First-principles data

Formula & Case & Functional & Remark & O–N bond distance [angstrom] & Largest harmonic vibrational wavenumber with only the defect atoms free to move [cm⁻¹] & Bader charge q_Bader of that O [e] & Bader charge q_Bader of that N [e] \\
\hline
amorphous indium zinc oxide (1:1 In:Zn) with one O replaced by N & charge +1, as N bonded to an O, with O bonded to Zn at 1.97 Å, In at 2.26 Å, Zn at 2.48 Å, and N bonded to Zn at 1.89 Å, Zn at 1.99 Å, In at 2.12 Å & r2SCAN & a learned potential made the glass & 1.516 & 754 & -0.87 & -0.87 \\
nitrogen-on-oxygen substitutional defect in amorphous indium-gallium-zinc oxide (In:Ga:Zn molar ratio of 5:1:6) & charge +1, as N bonded to an O, with O bonded to Zn at 2.07 Å, In at 2.11 Å, and N bonded to Ga at 1.93 Å, Zn at 1.97 Å, Zn at 2.20 Å & r2SCAN & a learned potential made the glass & 1.527 & 756 & -0.89 & -0.88 \\